C14 Be2Mo (P63/mmc, no. 194), neutral missing molybdenum atom, 36-atom cell, Be-rich
functional: DFT-r2SCAN
remark: doubtful: it includes the strain energy of another functional's geometry
formation energy E_f: 3.03 eV

orthorhombic PdCoNi5AgIn4 (Pmm2, no. 25)
functional: SevenNet-0 (machine-learned potential)
remark: doubtful: the cell and its end members may not have kept one structure
E_mix (ref. PdNi6AgIn4 and PdCo6AgIn4, both Pmm2): 12.35 meV atom⁻¹

trigonal Mg7ZnS8 (P3m1, no. 156)
functional: MACE-MPA-0 (machine-learned potential)
E_mix (ref. ZnS and MgS, both P63mc): 3.857 meV atom⁻¹

orthorhombic WTiO4 (Pmma, no. 51), (100)-oriented surface, 3.9 Å film
functional: DFT-PBEsol
mean nearest-neighbour (NN) spacing: 1.848 Å
film thickness t from the outermost nuclear positions: 2.663 Å
shortest nearest-neighbor distance: 1.752 Å

zinc-blende boron phosphide (F-43m, no. 216), neutral missing boron atom, 54-atom cell, P-rich
functional: DFT-PBE
remark: doubtful
formation energy E_f: 2.77 eV

Cd2SnO4 (Pbam), (010) surface, 5.0 Å film
functional: DFT (LDA)
theoretical bandgap energy: 0.92 eV

Nb2TeSSe2, freestanding sheet
functional: DFT (LDA)
electronic density of states near the Fermi level (within about 0.4 eV): 0.537 states/eV per atom

monoclinic Sn3GeSi8 (C2, no. 5)
functional: DFT-r2SCAN
harmonic mean of the directional hole effective masses: 0.159 m_0
E_mix (ref. GeSi2 and SnSi2, both I-4m2): 9.069 meV atom⁻¹

fcc indium
functional: rSCAN
theoretical bandgap energy: 0.00 eV
lab value: In (I4/mmm): band gap 0 eV (a metal, no gap)

Zr3NbMoWN6 (Cm)
functional: MACE-MPA-0 (machine-learned potential)
isotropic shear modulus μ (Hill approximation): 105.2 GPa
Young's modulus (Voigt–Reuss–Hill average): 280.0 GPa
maximum zone-centre phonon frequency ω_max of the modelled cell: 518.9 1/cm
E_mix (ref. Zr3NbMo2N6 and Zr3NbW2N6, both Cm): 7.887 meV atom⁻¹
Poisson's ratio νH in the Hill approximation: 0.330
isotropic aggregate VP: 6.891 km s⁻¹

trigonal HfSnPtSe6 (P3m1, no. 156), neutral tin on the selenium site (site 5 of 6), 36-atom cell
functional: r²SCAN+D3(BJ)
mean outward NN displacement Δr around the defect: 0.009 Å
largest host-atom relaxation distance: 0.078 Å

wurtzite ZnO (P63mc), N substituting for O, 6.25% N
functional: DFT-r2SCAN
total spin moment per cell: 1 μ_B
maximum atom-resolved spin moment: 0.324 μ_B

cubic SnS2 (tin disulfide) (Pa-3, no. 205), (110)-oriented surface, 9.0 Å film
functional: revTPSS
remark: doubtful: it includes the strain energy of another functional's geometry
surface energy: 0.08 J/m^2

orthorhombic SnGe (Fmmm, no. 69)
functional: MS2
atomic volume: 22.6 Å³/atom

monoclinic Ga3AsBi2 (Cm, no. 8)
functional: DFT-PBEsol
electronic density of states near the Fermi level (within about 0.4 eV): 0.084 states/eV per atom

cubic MgAg (Pm-3m, no. 221), (110)-oriented surface, 6.9 Å film
functional: DFT (LDA)
mean nearest-neighbour (NN) spacing: 2.759 Å
film thickness t from the outermost nuclear positions: 4.720 Å
shortest nearest-neighbor distance: 2.708 Å

kesterite Cu2ZnGeTe4, substitutional gold on the zinc site, 1 in 5
functional: DFT-PBEsol
remark: doubtful
substitutional energy: 0.77 eV

WMoSi4 (Cmmm)
functional: vdW-DF-cx
remark: doubtful: it includes the strain energy of another functional's geometry
enthalpy of formation: -0.46 eV/atom

β-lithium sulfate, (001)-oriented surface, 8.0 Å film
functional: DFT-PBE
ionisation energy: 6.97 eV

trigonal ZrV2N3 (P-3m1, no. 164), (10-10)-oriented surface, 7.8 Å film
functional: DFT-PBE
remark: doubtful: it includes the strain energy of another functional's geometry
surface energy: 1.83 J/m^2

zinc-blende indium antimonide, substitutional iron on the indium site, 1 in 16
functional: MACE-MPA-0 (machine-learned potential)
substitutional energy: 1.73 eV

MgMnZn2Cl8, sheet
functional: DFT-r2SCAN
magnetic moment: 0.42 μ_B/atom

monoclinic HfTiO4 (hafnium titanate) (Pc, no. 7), neutral missing titanium atom, 24-atom cell
functional: DFT-PBEsol
mean outward NN displacement Δr around the defect: 0.222 Å
largest host-atom relaxation distance: 0.566 Å

rhombohedral HfSiC2 (R3m, no. 160), (11-20)-oriented surface, 4.9 Å film
functional: DFT-PBEsol
CBM depth below vacuum: 3.69 eV